Compound	Space group	Functional	Bulk modulus K [GPa]
Ag3Sn	P63/mmc	r²SCAN	89
GaO6SnTa	P-31c	r²SCAN	217